Simulation summary

Within PBE0, a nearest-neighbor F_O–V_N pair in Si2N2O in Cmc21, #36 (remark: F_O–v_N can rearrange into a lower defect; v_N(0) can rearrange into a lower defect; v_N can rearrange into a lower defect) is found to have a binding energy (positive if they attract) (F_O(-1) + v_N(0) → F_O–v_N(-1)) of 1.35 eV.
Within HSE06, a (010)-oriented surface of Cd(NH3)2B6O10N2H6 in Fdd2, #43 (outermost layer H, subsurface N, from the bulk band edges) is found to have an electron affinity of 1.05 eV.
Within r2SCAN+rVV10, a (101)-oriented surface of Y4SnTe3 in I4/mmm, #139 (outermost layer YTe, subsurface YSn) is found to have a work function of 3.11 eV.
Within r2SCAN on a learned potential's paths, sulfur vacancy (V_S) diffusion in SnTa3S6 in P63/mcm, #193 (path: the easiest that leads in all three directions) is found to have a migration barrier in all three directions of 4.03 eV.
Within r2SCAN, a (110)-oriented surface of UCr2Al20 in Fd-3m, #227 (outermost layer a half-occupied layer of CrAl, subsurface 2 Al) is found to have a surface energy of 1.25 J/m2.
H_i in Zn2AlO2N in Cmc21, #36 was studied in HSE06, where its transition level above valence band (+1/0) equals 3.26 eV and its transition level below conduction band (+1/0) equals 0.05 eV.
A (01-11)-oriented surface of CaCu2F9 in P321, #150 (outermost layer F, subsurface 3 F, from the bulk band edges) was studied in HSE06 (remark: The work function lies outside the usual range, so it may be wrong; The electron affinity lies outside the usual range, so it may be wrong), where its ionization energy equals 9.53 eV.
The (110) surface of pyrochlore Y2Ti2O7 in Fd-3m (ending in half a plane of YTi over 2 O) was studied in r2SCAN, where its filled surface states above valence top equals 0.21 eV and its tensile surface stress averaged over directions equals 1.6 N/m.
Within r2SCAN, a dilute Cu solute in CaPdIn2 in Cmcm (remark: it replaces Pd) is found to have a heat of solution at saturation of 0.15 eV and a change of volume of -2.4 Å³ per solute atom.
A (100)-oriented surface of Mg2Sn2As3P in C2, #5 (outermost layer a half-occupied layer of As, subsurface MgSn) was studied in r2SCAN+rVV10, where its outer atoms move out from slab middle (As) equals 0.09 Å.
The (105) surface of Ag3InGa2Se6 in I-4 (ending in Se over Ga and Se, from the bulk band edges) was studied in HSE06, where its ionization energy equals 6.02 eV.
Within r2SCAN, a (010)-oriented surface of Ba5Ir2O10 in C2221, #20 (outermost layer Ba (out of Ba3Ir2), subsurface O, 4 O, Ba2Ir2 (out of Ba3Ir2) and 2 O) is found to have a moment within spheres of topmost atoms (Ir) of 0.73 μB.
Within r2SCAN+rVV10 with HSE06 band edges, O_S in r-BS in R-3m, #166 is found to have a unpaired electrons (charge 0) of 0.00 and a unpaired electrons (charge -1) of 1.
SnSb2Se5 in P1, #1 was studied in r2SCAN+rVV10, where its energy above hull equals 107 meV/atom, its cohesive energy equals 3.06 eV/atom, its density equals 4.73 g/cm³ and its formation energy with spin-orbit coupling equals -0.235 eV/atom.
Within r2SCAN+U, a (31-1)-oriented surface of Sr2V3O8 in C2/m, #12 (outermost layer O, subsurface O and V, from the bulk band edges) is found to have an electron affinity of 3.55 eV.
The (001) surface of BaIn4 in I4/mmm (ending in Ba over In) was studied in r2SCAN, where its work function equals 2.12 eV.